substitutional P on Si site 1 (2 Pt and 2 Si neighbors) in layer 1 of the a-Pt<sub>0.50</sub>Si<sub>0.50</sub>/Si interface (sample 2)
functional: a tunnelling model on HSE06 + SOC
log10 of the contact resistivity in Ω cm²: -8.55

phosphorus incorporated on the silicon site surrounded by 2 Ti, 1 Ge and 2 Si (plane 1, site 3) in sample 1 of Si<sub>0.5</sub>Ge<sub>0.5</sub> contacted with amorphous Ti<sub>0.62</sub>(Si,Ge)0.38
functional: a tunnelling model on HSE06 + SOC
log10 of the contact resistivity in Ω cm²: -8.97

S for Si in plane 2 (site 1, with 3 Ge and 1 Si as neighbours) at a contact of amorphous Ti0.50(Si,Ge)0.50 on Si0.5Ge0.5, sample 10
functional: a tunnelling model on HSE06 (VASP, unrelaxed)
log10 of the contact resistivity in Ω cm²: -9.37

substitutional C on Ge site 24 (7 Ti neighbors) in the amorphous Ti<sub>0.50</sub>(Si,Ge)0.50 contact layer on Si<sub>0.5</sub>Ge<sub>0.5</sub> (wide sample 6)
functional: a tunnelling model on r2SCAN (VASP, relaxed)
log10 of the contact resistivity in Ω cm²: -8.90

substitutional Ga on Si site 4 of plane 4, with 4 Si nearest neighbors, in sample 14 of an amorphous Ti<sub>0.50</sub>Si<sub>0.50</sub> contact to Si
functional: a tunnelling model on r2SCAN (VASP, relaxed)
log10 of the contact resistivity in Ω cm²: -9.26

substitutional As on Si site 8 (7 Ti and 1 Si neighbors) in the film of the amorphous Ti<sub>0.50</sub>Si<sub>0.50</sub>/Si contact (sample 1)
functional: a tunnelling model on r2SCAN (VASP, relaxed, force limit: 0.01)
log10 of the contact resistivity in Ω cm²: -9.34

B for Ge in plane 1 (site 5, with 4 Ti and 2 Ge as neighbours) at a contact of amorphous Ti0.50(Si,Ge)0.50 on Si0.5Ge0.5, wide sample 9
functional: a tunnelling model on r2SCAN (VASP, relaxed, force limit: 0.01, k points: 3)
log10 of the contact resistivity in Ω cm²: -9.22

B for Si in plane 1 (site 1, with 2 Ti and 3 Si as neighbours) at a contact of amorphous Ti0.50Si0.50 on Si, sample 15
functional: a tunnelling model on r2SCAN (our DFT code, on VASP's structure)
log10 of the contact resistivity in Ω cm²: -8.94